Relaxed structures from a DFT study of interstitial O near the interface of monoclinic HfO2(001) on amorphous SiO2

They can include metastable forms and reference structures, such as a clean host or a free molecule. Learned potentials proposed many of the starting structures, and made any amorphous part.

A periodic cell (Hf50O179Si39, charge -1, net moment 1 μB), relaxed in HSE06:
268
Lattice="11.4649 0 0 0.1224 11.5557 0 0 0 26.6217" pbc="T T T"
O 0.537 4.093 0.059
O 2.857 8.645 0.092
O 7.945 8.823 0.086
O 3.44 11.322 0.113
O 10.53 1.818 0.154
O 1.18 6.752 0.231
O 6.028 4.223 0.357
O 2.774 2.299 0.516
O 9.718 5.423 0.535
O 0.591 9.344 0.539
O 7.442 0.236 0.67
O 5.402 7.071 0.713
Hf 5.675 11.393 0.728
Hf 3.512 6.779 0.947
Hf 7.821 4.366 0.993
Hf 9.991 9.045 0.987
Hf 0.797 2.239 1.242
Hf 9.097 0.826 1.427
Hf 4.711 3.196 1.44
Hf 0.122 5.598 1.594
Hf 6.828 7.925 1.646
Hf 2.4 10.097 1.562
O 1.206 0.324 1.81
O 3.578 4.906 1.793
O 8.286 2.673 1.941
O 5.873 9.698 1.902
O 10.648 7.394 2.029
O 5.441 1.416 2.399
O 7.748 6.127 2.402
O 10.121 10.711 2.406
O 0.897 3.787 2.557
O 3.268 8.354 2.572
O 8.602 8.674 2.717
O 10.827 1.752 2.768
O 1.665 6.279 2.849
O 3.866 10.943 2.79
O 6.209 3.962 2.872
O 10.332 5.122 3.243
O 8.128 0.545 3.317
O 3.491 2.829 3.254
O 1.238 9.737 3.285
O 5.879 7.54 3.463
Hf 0.204 0 3.662
Hf 7.137 2.307 3.709
Hf 2.611 4.618 3.706
Hf 9.468 6.958 3.683
Hf 4.846 9.318 3.732
Hf 3.966 1.036 4.04
Hf 6.325 5.643 4.12
Hf 1.75 7.931 4.133
Hf 8.653 10.295 4.097
Hf 10.848 3.359 4.165
O 1.931 0.763 4.439
O 4.318 5.377 4.492
O 6.648 10.004 4.48
O 8.86 3.024 4.554
O 11.207 7.548 4.582
O 5.845 1.299 5.068
O 1.291 3.626 5.121
O 8.206 5.91 5.104
O 10.531 10.541 5.057
O 3.633 8.234 5.16
O 11.147 1.454 5.356
O 6.607 3.763 5.412
O 2.061 6.063 5.432
O 8.936 8.366 5.376
O 4.371 10.698 5.354
O 3.587 2.038 5.922
O 1.352 8.963 5.934
O 8.271 11.284 5.944
O 10.494 4.385 5.977
O 5.957 6.584 6.032
Hf 1.588 1.728 6.289
Hf 10.837 8.607 6.337
Hf 6.271 10.954 6.295
Hf 8.481 4.049 6.355
Hf 3.94 6.346 6.362
Hf 9.895 0.408 6.714
Hf 5.311 2.738 6.724
Hf 3.101 9.641 6.739
Hf 0.772 5.058 6.794
Hf 7.683 7.333 6.773
O 6.708 9.112 7.115
O 2.134 11.434 7.059
O 8.97 2.228 7.158
O 4.365 4.524 7.157
O 11.312 6.849 7.252
O 6.205 1.042 7.68
O 1.645 3.349 7.731
O 10.871 10.271 7.654
O 8.564 5.655 7.777
O 3.997 7.951 7.769
O 4.78 10.512 7.94
O 0.101 1.281 7.964
O 7.02 3.617 8.012
O 9.348 8.185 8.041
O 2.446 5.908 8.054
O 8.821 0.071 8.534
O 2.006 9.29 8.517
O 4.275 2.421 8.555
O 11.146 4.697 8.634
O 6.65 7.019 8.682
Hf 7.907 1.861 8.909
Hf 5.664 8.795 8.936
Hf 1.085 11.1 8.876
Hf 3.317 4.198 8.975
Hf 10.226 6.504 9.066
Hf 4.7 0.586 9.291
Hf 0.155 2.884 9.379
Hf 7.095 5.197 9.435
Hf 2.485 7.543 9.448
Hf 9.373 9.822 9.357
O 2.704 0.244 9.681
O 7.388 9.521 9.742
O 9.634 2.425 9.89
O 5.091 4.884 9.875
O 0.522 7.097 9.931
O 11.249 10.119 10.211
O 6.582 0.829 10.27
O 2.014 3.168 10.321
O 8.952 5.367 10.407
O 4.415 7.725 10.398
O 7.331 3.281 10.544
O 5.135 10.216 10.52
O 0.462 0.979 10.558
O 2.826 5.587 10.646
O 9.687 7.899 10.745
O 4.315 1.61 11.082
O 2.103 8.827 11.115
O 8.965 10.939 11.149
O 11.248 3.863 11.267
Hf 2.317 1.2 11.531
O 6.709 6.117 11.533
Hf 9.212 3.62 11.59
Hf 4.705 5.918 11.626
Hf 7.058 10.445 11.607
Hf 0.111 8.242 11.712
Hf 6.126 2.189 11.8
Hf 10.75 11.521 11.834
Hf 3.842 9.458 11.899
Hf 1.55 4.58 12.035
Hf 8.409 7.022 12.39
O 7.524 8.75 12.393
O 3.019 11.133 12.361
O 5.006 3.847 12.499
O 1.456 6.865 12.579
O 11.017 9.829 12.72
O 9.632 1.634 12.81
O 7.197 0.661 12.89
O 2.538 2.881 12.859
O 3.996 7.709 13.01
O 7.611 3.06 13.051
O 9.346 4.933 13.099
O 5.452 10.498 13.094
O 0.684 0.645 13.162
O 10.481 7.061 13.19
O 3.284 5.386 13.277
Si 3.994 3.099 13.549
O 4.774 1.592 13.616
Si 2.71 6.875 13.592
Si 8.243 1.693 13.651
O 0.472 4.771 13.664
Si 10.584 5.571 13.944
Si 5.027 0.043 14.24
O 1.596 9.811 14.28
O 8.074 6.92 14.38
Si 0.818 11.27 14.47
O 3.899 3.52 15.061
O 2.293 7.394 15.072
O 3.92 11.045 15.087
O 10.78 11.01 15.072
O 8.191 1.67 15.276
O 6.128 0.24 15.395
O 10.409 5.365 15.547
Si 1.608 8.787 15.545
O 8.961 9.1 15.578
O 1.504 0.392 15.724
Si 8.232 7.649 15.786
O 11.53 8.64 15.976
Si 10.35 9.765 16.025
Si 6.884 1.376 16.239
Si 2.892 11.113 16.31
O 5.995 2.73 16.446
O 6.779 7.843 16.444
Si 4.604 3.575 16.497
O 2.453 9.584 16.687
O 4.775 5.147 16.804
O 9.043 6.882 16.993
Si 10.264 5.834 17.083
O 3.524 2.955 17.511
O 10.231 10.321 17.52
O 3.397 0.311 17.579
O 0.168 6.545 17.574
O 7.203 0.769 17.701
O 4.583 7.699 17.677
Si 6.092 8.305 17.812
O 6.325 9.891 17.898
Si 4.208 6.141 17.955
O 2.629 5.99 18.15
O 10.024 4.676 18.234
Si 3.072 1.684 18.38
O 1.499 1.713 18.705
Si 7.034 11.083 18.729
Si 1.206 6.367 18.789
Si 10.066 10.592 19.087
O 6.659 7.684 19.21
O 4.981 5.657 19.283
O 8.471 10.699 19.388
O 10.741 0.385 19.453
O 1.327 7.725 19.633
O 3.977 1.73 19.696
Si 10.712 4.385 19.707
O 0.655 5.186 19.741
Si 0.387 1.473 19.862
O 10.756 9.396 19.935
O 5.952 11.398 19.88
O 11.024 2.839 20.006
Si 6.149 6.424 20.085
O 7.388 5.443 20.338
Si 0.735 8.925 20.51
O 1.828 10.131 20.461
Si 4.827 0.802 20.7
O 9.796 4.869 20.946
O 1.191 1.004 21.206
O 5.842 1.738 21.513
O 5.478 6.824 21.509
O 3.684 0.001 21.561
Si 8.33 5.015 21.582
Si 2.204 11.242 21.596
O 5.253 4.207 22.029
O 0.559 8.485 22.059
O 7.763 3.591 22.165
Si 6.265 3 22.411
Si 5.056 5.709 22.61
O 8.293 6.211 22.694
O 1.718 10.612 23.024
O 3.555 5.835 23.121
Si 0.737 9.346 23.419
O 6.064 2.438 23.918
O 6.027 5.862 23.889
O 10.761 9.836 23.925
Si 7.407 6.669 23.995
O 7.077 8.231 24.204
O 10.136 0.711 24.348
O 1.701 4.649 24.343
O 11.227 2.991 24.437
O 8.274 10.434 24.5
O 3.548 1.407 24.612
Si 3.207 5.145 24.558
O 1.32 8.433 24.61
O 10.745 5.542 24.749
Si 9.801 10.78 24.807
Si 4.821 2.413 24.93
O 4.143 3.865 24.883
Si 0.325 4.365 25.073
Si 11.079 1.627 25.236
O 8.196 6.211 25.322
Si 7.264 9.435 25.294
O 1.129 1.077 25.672
O 3.418 6.17 25.724
O 5.941 10.216 25.735
Si 9.747 6.292 25.77
O 8.396 3.448 25.913
Si 2.758 1.09 25.992
O 10.244 7.794 25.994
Si 1.345 8.235 26.211
O 5.216 1.831 26.406
O 9.967 10.768 26.419

A periodic cell (Hf50O179Si39, charge -1, net moment 1 μB), relaxed in HSE06:
268
Lattice="11.4649 0 0 0.1224 11.5557 0 0 0 26.6217" pbc="T T T"
O 10.533 1.858 0.126
O 0.692 4.069 0.058
O 2.849 8.651 0.098
O 7.954 9.053 0.133
O 3.465 11.321 0.074
O 1.157 6.768 0.243
O 6.147 4.124 0.328
O 7.82 6.508 0.427
O 2.828 2.287 0.532
O 9.787 5.128 0.468
O 0.563 9.331 0.514
O 7.466 0.309 0.598
Hf 5.72 11.374 0.646
O 5.256 7.122 0.879
Hf 3.39 6.754 1.022
Hf 9.961 9.016 0.957
Hf 0.822 2.244 1.23
Hf 7.742 4.542 1.258
Hf 9.131 0.818 1.404
Hf 4.74 3.175 1.403
Hf 2.412 10.108 1.548
Hf 0.11 5.567 1.578
Hf 6.829 7.914 1.612
O 1.211 0.321 1.781
O 8.334 2.694 1.835
O 3.606 4.856 1.788
O 5.869 9.73 1.858
O 10.602 7.331 2.002
O 5.482 1.442 2.378
O 10.126 10.701 2.402
O 0.911 3.781 2.562
O 7.787 6.107 2.648
O 3.263 8.382 2.589
O 10.845 1.751 2.749
O 8.612 8.662 2.725
O 6.291 4.022 2.841
O 1.729 6.284 2.793
O 3.861 10.961 2.781
O 8.15 0.559 3.283
O 3.541 2.832 3.256
O 10.365 5.126 3.267
O 1.241 9.742 3.268
O 5.928 7.576 3.499
Hf 0.342 11.554 3.645
Hf 7.165 2.298 3.667
Hf 2.638 4.607 3.692
Hf 9.497 6.974 3.72
Hf 4.874 9.332 3.704
Hf 3.991 1.035 4.029
Hf 1.785 7.943 4.127
Hf 8.678 10.296 4.076
Hf 10.869 3.35 4.161
Hf 6.334 5.687 4.211
O 1.946 0.779 4.42
O 8.867 3.045 4.526
O 4.327 5.394 4.493
O 6.671 10.043 4.453
O 11.248 7.569 4.568
O 5.879 1.319 5.043
O 10.555 10.55 5.048
O 1.317 3.629 5.115
O 8.242 5.934 5.195
O 3.661 8.243 5.16
O 11.162 1.462 5.343
O 4.397 10.709 5.339
O 6.619 3.782 5.402
O 2.066 6.075 5.412
O 8.967 8.388 5.38
O 3.611 2.03 5.917
O 1.382 8.981 5.92
O 8.296 11.298 5.924
O 10.514 4.371 5.981
O 5.964 6.597 6.079
Hf 1.609 1.734 6.274
Hf 10.871 8.624 6.329
Hf 6.3 10.964 6.277
Hf 8.497 4.059 6.354
Hf 3.935 6.361 6.366
Hf 9.915 0.415 6.702
Hf 5.332 2.747 6.71
Hf 3.131 9.656 6.729
Hf 0.787 5.063 6.782
Hf 7.721 7.346 6.801
O 2.154 11.442 7.045
O 8.986 2.231 7.142
O 4.37 4.528 7.138
O 6.728 9.124 7.102
O 11.325 6.855 7.237
O 10.892 10.279 7.647
O 6.225 1.05 7.663
O 1.665 3.356 7.719
O 8.59 5.651 7.809
O 4.015 7.963 7.77
O 4.8 10.523 7.928
O 0.122 1.289 7.95
O 7.037 3.625 8.001
O 2.464 5.921 8.037
O 9.37 8.193 8.034
O 8.843 0.081 8.522
O 4.298 2.431 8.543
O 2.024 9.3 8.503
O 11.174 4.71 8.632
O 6.684 7.038 8.696
Hf 7.927 1.869 8.895
Hf 5.684 8.809 8.928
Hf 1.107 11.11 8.863
Hf 3.337 4.205 8.959
Hf 10.249 6.512 9.061
Hf 4.722 0.596 9.276
Hf 9.396 9.831 9.349
Hf 0.176 2.89 9.366
Hf 7.118 5.205 9.438
Hf 2.508 7.557 9.439
O 2.725 0.253 9.666
O 7.408 9.543 9.722
O 9.653 2.438 9.875
O 5.108 4.894 9.857
O 0.546 7.108 9.92
O 11.273 10.13 10.202
O 6.603 0.84 10.256
O 2.036 3.175 10.305
O 8.975 5.392 10.429
O 4.437 7.736 10.389
O 0.482 0.989 10.544
O 7.355 3.291 10.534
O 5.155 10.227 10.509
O 2.844 5.597 10.629
O 9.71 7.92 10.721
O 4.335 1.618 11.067
O 2.126 8.841 11.101
O 8.985 10.95 11.137
O 11.269 3.864 11.257
Hf 2.338 1.205 11.514
O 6.722 6.114 11.514
Hf 9.235 3.623 11.585
Hf 4.72 5.925 11.612
Hf 7.079 10.452 11.593
Hf 0.133 8.258 11.695
Hf 6.146 2.197 11.787
Hf 10.769 11.532 11.821
Hf 3.866 9.466 11.889
Hf 1.573 4.586 12.016
O 3.042 11.142 12.349
Hf 8.429 7.018 12.351
O 7.542 8.748 12.357
O 5.022 3.851 12.487
O 1.476 6.882 12.567
O 11.035 9.841 12.709
O 9.647 1.643 12.803
O 2.553 2.885 12.839
O 7.215 0.667 12.88
O 7.626 3.067 13.042
O 4.019 7.713 12.995
O 0.699 0.65 13.149
O 9.372 4.928 13.095
O 5.475 10.499 13.083
O 10.496 7.066 13.152
O 3.301 5.391 13.261
Si 4.009 3.098 13.53
O 4.791 1.593 13.597
Si 8.257 1.701 13.643
O 0.499 4.782 13.645
Si 2.731 6.882 13.577
Si 10.613 5.584 13.917
Si 5.043 0.046 14.225
O 8.068 6.912 14.334
O 1.617 9.817 14.261
Si 0.83 11.271 14.454
O 3.896 3.503 15.045
O 2.323 7.401 15.059
O 3.933 11.045 15.067
O 10.794 11.003 15.061
O 8.199 1.681 15.269
O 6.138 0.25 15.384
O 10.449 5.412 15.519
Si 1.63 8.792 15.525
O 8.982 9.071 15.545
O 1.516 0.399 15.704
Si 8.21 7.64 15.74
O 11.55 8.629 15.939
Si 10.364 9.745 15.998
Si 6.89 1.386 16.23
Si 2.904 11.122 16.288
O 5.998 2.74 16.438
O 6.752 7.885 16.368
Si 4.603 3.583 16.478
O 2.459 9.596 16.673
O 4.758 5.163 16.754
O 8.966 6.832 16.956
Si 10.231 5.839 17.053
O 3.526 2.972 17.503
O 10.236 10.284 17.498
O 3.416 0.324 17.551
O 11.532 6.619 17.614
O 4.553 7.72 17.598
O 7.208 0.771 17.689
Si 6.066 8.313 17.748
Si 4.148 6.169 17.875
O 6.312 9.895 17.879
O 2.56 6.034 18.019
O 10.035 4.621 18.144
Si 3.078 1.69 18.358
O 1.504 1.701 18.681
Si 7.036 11.078 18.71
Si 1.172 6.376 18.754
O 6.624 7.651 19.128
Si 10.072 10.566 19.063
O 4.861 5.685 19.235
O 10.75 0.358 19.421
O 8.475 10.68 19.359
Si 10.712 4.35 19.623
O 3.98 1.729 19.676
O 0.659 5.146 19.667
O 1.339 7.693 19.653
Si 0.391 1.452 19.834
O 10.763 9.375 19.918
O 5.965 11.401 19.87
O 11.018 2.813 19.97
Si 6.085 6.399 19.999
O 7.294 5.359 20.185
Si 0.739 8.909 20.506
O 1.835 10.112 20.45
Si 4.831 0.804 20.679
O 9.754 4.868 20.812
O 1.191 0.986 21.181
Si 8.283 5.032 21.424
O 5.46 6.82 21.436
O 5.836 1.757 21.486
O 3.813 11.554 21.539
Si 2.212 11.23 21.578
O 5.225 4.221 22.025
O 7.748 3.638 22.111
O 0.556 8.483 22.057
Si 6.259 3.025 22.374
O 8.239 6.317 22.424
Si 5.064 5.742 22.58
O 1.737 10.603 23.012
O 3.591 5.893 23.157
Si 0.752 9.341 23.415
O 6.08 5.925 23.813
O 6.106 2.448 23.885
Si 7.512 6.641 23.857
O 10.787 9.847 23.935
O 10.183 0.738 24.33
O 1.805 4.546 24.307
O 7.284 8.173 24.292
O 11.219 3.039 24.451
O 8.309 10.49 24.457
O 3.557 1.461 24.583
Si 3.264 5.157 24.576
O 1.324 8.418 24.602
O 10.932 5.608 24.831
Si 9.836 10.812 24.799
Si 4.859 2.43 24.9
O 4.252 3.911 24.899
O 8.4 5.836 24.923
Si 0.435 4.37 25.083
Si 11.121 1.656 25.225
Si 7.332 9.479 25.28
O 5.958 10.228 25.632
O 1.164 1.121 25.673
O 3.39 6.154 25.773
Si 9.728 6.168 25.788
Si 2.803 1.109 25.979
O 10.104 7.707 26.025
Si 1.351 8.24 26.204
O 5.231 1.813 26.364
O 10.003 10.795 26.41

A periodic cell (Hf50O179Si39, charge -2), relaxed in HSE06:
268
Lattice="11.4649 0 0 0.1224 11.5557 0 0 0 26.6217" pbc="T T T"
O 0.553 4.101 0.008
O 2.793 8.653 0.063
O 7.944 8.74 0.105
O 10.325 1.948 0.216
O 1.126 6.796 0.228
O 3.557 11.328 0.22
O 6.057 4.296 0.412
O 9.766 5.473 0.46
O 2.911 2.334 0.595
O 5.322 7.129 0.638
O 0.55 9.38 0.626
O 7.462 0.226 0.717
Hf 7.903 4.321 0.831
Hf 5.701 11.368 0.76
Hf 3.444 6.769 0.904
Hf 0.773 2.134 1.035
Hf 9.958 9.054 1.014
Hf 9.114 0.786 1.508
Hf 4.73 3.197 1.453
Hf 0.132 5.553 1.564
Hf 6.788 7.851 1.63
Hf 2.41 10.099 1.572
O 3.597 4.925 1.81
O 1.222 0.297 1.873
O 8.219 2.685 1.904
O 5.883 9.663 1.921
O 10.613 7.378 2.007
O 7.732 6.058 2.341
O 5.444 1.383 2.424
O 0.903 3.744 2.498
O 10.11 10.653 2.476
O 3.259 8.334 2.561
O 10.815 1.702 2.748
O 8.561 8.64 2.729
O 1.648 6.271 2.824
O 3.864 10.906 2.849
O 6.121 3.922 2.951
O 10.326 5.092 3.199
O 3.518 2.824 3.288
O 1.253 9.722 3.322
O 8.126 0.532 3.372
O 5.858 7.487 3.445
Hf 9.46 6.926 3.649
Hf 7.12 2.302 3.707
Hf 2.597 4.587 3.665
Hf 4.846 9.289 3.733
Hf 0.343 11.545 3.674
Hf 3.97 1.025 4.046
Hf 10.87 3.323 4.097
Hf 6.302 5.6 4.111
Hf 1.743 7.91 4.119
Hf 8.648 10.258 4.119
O 1.941 0.747 4.469
O 8.866 3.021 4.526
O 4.294 5.361 4.511
O 6.641 9.972 4.502
O 11.189 7.534 4.569
O 5.844 1.282 5.089
O 1.287 3.596 5.103
O 8.192 5.892 5.086
O 10.529 10.515 5.09
O 3.623 8.21 5.16
O 11.142 1.436 5.353
O 6.618 3.741 5.436
O 2.038 6.046 5.423
O 8.925 8.348 5.38
O 4.372 10.67 5.379
O 3.59 2.018 5.949
O 10.501 4.378 5.938
O 1.348 8.931 5.945
O 5.946 6.571 6.036
O 8.269 11.252 5.974
Hf 1.587 1.719 6.282
Hf 8.502 4.034 6.326
Hf 3.926 6.33 6.346
Hf 10.83 8.598 6.324
Hf 6.264 10.941 6.301
Hf 9.896 0.39 6.711
Hf 5.315 2.725 6.729
Hf 3.094 9.625 6.732
Hf 0.76 5.044 6.765
Hf 7.673 7.315 6.758
O 6.701 9.094 7.125
O 2.125 11.419 7.067
O 8.973 2.217 7.156
O 4.365 4.514 7.165
O 11.3 6.832 7.245
O 6.206 1.032 7.697
O 1.642 3.349 7.729
O 10.871 10.258 7.67
O 8.563 5.646 7.768
O 3.993 7.944 7.774
O 0.1 1.276 7.967
O 7.026 3.608 8.02
O 2.44 5.905 8.047
O 9.344 8.179 8.041
O 4.779 10.505 7.955
O 8.829 0.07 8.548
O 2.003 9.284 8.523
O 4.277 2.416 8.57
O 11.129 4.684 8.623
O 6.65 7.009 8.688
Hf 7.912 1.857 8.906
Hf 5.664 8.786 8.934
Hf 1.084 11.092 8.872
Hf 3.314 4.195 8.963
Hf 10.226 6.499 9.049
Hf 4.703 0.579 9.293
Hf 0.152 2.881 9.37
Hf 7.097 5.185 9.42
Hf 2.487 7.536 9.435
Hf 9.372 9.812 9.354
O 2.704 0.236 9.691
O 7.386 9.519 9.749
O 9.634 2.427 9.903
O 5.092 4.886 9.873
O 0.518 7.098 9.923
O 11.245 10.113 10.219
O 6.584 0.826 10.278
O 2.009 3.163 10.32
O 8.948 5.375 10.417
O 4.411 7.721 10.402
O 7.333 3.281 10.547
O 5.137 10.213 10.53
O 0.46 0.977 10.557
O 2.821 5.585 10.635
O 9.682 7.905 10.743
O 4.315 1.605 11.089
O 2.102 8.837 11.109
O 8.961 10.938 11.156
O 11.247 3.877 11.264
Hf 2.316 1.202 11.526
O 6.708 6.122 11.546
Hf 9.215 3.635 11.593
Hf 4.707 5.925 11.611
Hf 7.056 10.447 11.609
Hf 0.109 8.256 11.694
Hf 6.126 2.193 11.794
Hf 10.743 11.527 11.828
Hf 3.831 9.468 11.897
Hf 1.551 4.586 12.021
Hf 8.41 7.027 12.383
O 7.529 8.754 12.404
O 3.018 11.143 12.379
O 5.004 3.851 12.486
O 1.453 6.878 12.567
O 11.024 9.839 12.722
O 9.63 1.642 12.816
O 7.194 0.672 12.897
O 2.533 2.89 12.857
O 7.607 3.075 13.049
O 3.988 7.735 13.023
O 9.368 4.926 13.131
O 5.453 10.508 13.104
O 0.678 0.654 13.158
O 10.482 7.072 13.178
O 3.287 5.403 13.26
Si 3.992 3.111 13.536
O 4.759 1.603 13.622
Si 8.238 1.71 13.648
Si 2.704 6.887 13.582
O 0.489 4.782 13.664
Si 10.61 5.595 13.948
Si 5.014 0.055 14.242
O 1.59 9.813 14.277
O 8.07 6.915 14.381
Si 0.804 11.268 14.457
O 3.914 3.566 15.039
O 2.276 7.393 15.068
O 3.913 11.044 15.095
O 10.763 11.011 15.054
O 8.178 1.703 15.275
O 6.106 0.28 15.403
Si 1.592 8.787 15.539
O 10.5 5.464 15.569
O 8.939 9.098 15.585
O 1.486 0.389 15.717
Si 8.213 7.643 15.787
O 11.51 8.642 15.959
Si 10.332 9.77 16.009
Si 6.868 1.419 16.234
Si 2.873 11.113 16.306
O 5.984 2.779 16.456
Si 4.583 3.616 16.488
O 6.759 7.818 16.453
O 2.43 9.585 16.687
O 4.703 5.188 16.823
O 9.012 6.877 17.001
Si 10.28 5.892 17.108
O 3.489 2.966 17.466
O 10.219 10.35 17.495
O 3.373 0.314 17.577
O 7.2 0.803 17.688
O 0.101 6.674 17.711
O 4.566 7.743 17.684
Si 6.088 8.312 17.819
O 6.368 9.892 17.868
Si 4.156 6.197 17.973
O 10.056 4.679 18.203
O 2.575 6.115 18.19
Si 3.066 1.704 18.358
O 1.498 1.75 18.695
Si 7.043 11.102 18.7
Si 1.166 6.435 18.897
Si 10.068 10.619 19.063
O 6.616 7.698 19.237
O 4.918 5.693 19.298
O 10.761 0.397 19.435
O 8.476 10.74 19.372
O 4.009 1.774 19.648
Si 10.71 4.386 19.69
O 0.662 5.166 19.756
O 5.942 11.399 19.83
Si 0.394 1.494 19.855
O 1.269 7.706 19.873
O 10.741 9.412 19.896
O 11.001 2.841 19.999
Si 6.102 6.429 20.106
O 7.338 5.428 20.307
O 1.811 10.164 20.498
Si 4.854 0.836 20.65
Si 0.673 9.004 20.614
O 9.767 4.892 20.898
O 1.214 1.047 21.189
O 5.902 1.748 21.444
O 3.717 0.048 21.51
Si 8.304 5.025 21.542
O 5.451 6.792 21.548
Si 2.242 11.3 21.597
O 5.25 4.173 22.026
O 7.773 3.604 22.157
O 0.358 8.776 22.181
Si 6.282 2.982 22.401
Si 5.042 5.659 22.645
O 8.269 6.237 22.63
O 1.856 10.713 23.052
O 3.537 5.761 23.151
Si 0.694 9.654 23.516
O 6.098 2.374 23.883
O 6.056 5.79 23.895
Si 7.414 6.64 23.972
O 10.895 10.501 24.015
O 7.013 8.172 24.228
O 1.697 4.368 24.26
O 10.848 3.109 24.491
Si 3.159 4.993 24.547
O 8.363 10.252 24.521
O 9.292 1.058 24.592
O 3.639 1.329 24.687
O 10.915 5.677 24.723
O 1.168 8.625 24.654
O 4.208 3.807 24.855
Si 9.685 11.059 24.929
Si 4.889 2.352 24.951
Si 0.296 4.324 25.026
O 8.299 6.18 25.237
Si 7.279 9.367 25.316
Si 9.689 2.408 25.374
O 3.27 6.015 25.732
Si 9.844 6.368 25.713
O 8.484 3.367 25.769
O 5.99 10.199 25.752
O 1.235 1.105 25.928
O 10.275 7.89 25.948
Si 2.82 1.09 26.083
Si 1.245 8.296 26.233
O 5.347 1.85 26.431
O 9.924 10.865 26.524
